Simulation summary

When SiH3 adsorbed on the Ir (111) facet is calculated with rev-vdW-DF2 (remark: some starts fell apart, so it may be short-lived), the shortest interfacial Si–Ir bond, adsorbate Si to surface Ir is 2.40 angstrom and the intra-adsorbate Si–H bond length is 1.50 angstrom.
We ran rev-vdW-DF2 on a cyclo[C(CH2CH3)(SiCl2)CHCHCHCH] adsorbate on IrSi(011) with Si termination (axes b < a < c) and found that its shortest interfacial Si–Ir bond, adsorbate Si to surface Ir is 2.35 angstrom, its shortest interfacial C–Si bond, adsorbate C to surface Si is 1.93 angstrom, its shortest interfacial C–Ir bond, adsorbate C to surface Ir is 2.35 angstrom, its max. C-C bond length (adsorbate) is 1.57 angstrom, its intra-adsorbate C–Si bond length is 1.90 angstrom and its intra-adsorbate Si–Cl bond length is 2.12 angstrom.